Computed values

TASK predicts that an O vacancy with added N near the interface of amorphous HfO2 on amorphous Al2O3 (0.1 Å into the amorphous Al2O3 from interface 1) (remark: one site in one model; a metastable level in HSE06; the glass itself may hold the carrier; includes a wider rearrangement of the stack; the same calculation in HSE06 missed its lab check) has an ε(+3/+2) − E$_{VBM}$, a-HfO$_2$ of 0.60 eV.